Computed values

DFT-PBEsol run on ScMo5 (C2/m) finished: volume per atom = 15.9 Å3/atom
DFT-PBEsol run on Cd5ZnSTe5 (P3m1) finished: volume per atom = 31.4 Å3/atom
DFT (LDA) run on Ba2Sr2Mg4Si3Ge (I4mm) finished: volume per atom = 25.8 Å3/atom
WC run on Ti3Pt3Ge2Sn (I-4m2) finished: volume per atom = 18.1 Å3/atom
DFT (LDA) run on MnAs2 (Pnnm) finished: volume per atom = 15.0 Å3/atom
PET-OMAD-S (machine-learned potential) run on LiRhSe2 (R-3m) finished: volume per atom = 17.7 Å3/atom
revPBE0 run on Rb2NaInF6 (I4/m) (remark: doubtful) finished: volume per atom = 17.6 Å3/atom
r²SCAN+D3(BJ) run on ZrPt2SSe5 (P3m1) finished: volume per atom = 21.9 Å3/atom
DFT-HSE06 run on Si3Sn (Pm-3m) finished: volume per atom = 18.2 Å3/atom
PET-OMAD-S+D3(BJ) (machine-learned potential) run on BiSbSeTe2 (P2/m), uniaxial strain ε = +1.5% along [010] finished: volume per atom = 29.0 Å3/atom
DFT (LDA) run on Ba2Mg (I4/mmm) (remark: doubtful: it relaxed to a cell whose proportions differ from the given one's by over 8%) finished: volume per atom = 40.8 Å3/atom
DFT-HSE06 run on Y2RuAl (P4/mmm) finished: volume per atom = 21.6 Å3/atom